Calculated properties

Ti5WFe4 (P4/mmm), at 4 GPa by MACE-MPA-0 (machine-learned potential) -> average volume per atom 13.3 Å³/atom
NbTaSi3C5 (P3m1, No. 156), +2% uniaxial deformation along [1-100] by r2SCAN -> mean transverse strain ε_trans -0.406 %
Bi2GaIn (P3m1, No. 156) by LDA -> average volume per atom 33.4 Å³/atom
CdPd2La2 (P4/mbm, No. 127) by r2SCAN -> crystallographic density D_x 8.091 g/cm3, mean nearest-neighbor separation 2.942 Å, lattice constant a 7.903 Å, c 3.963 Å, mean distance between the cadmium site and the 4 closest atoms 3.115 Å